DFT results

Task: estimate the HISS result for V_O near the orthorhombic HfO2(100)/amorphous SiO2 interface (5.7 Å deep on the o-HfO2 side of interface 2, site bound to 3 Hf) (remark: one site in one model; shallow levels aren't counted; a nearby site is lower; a lower state of another sort isn't counted).
Answer: stable charge state with the Fermi level at the VBM of orthorhombic HfO2 2 e and stable charge state (EF at CBM of orthorhombic HfO2) -2 e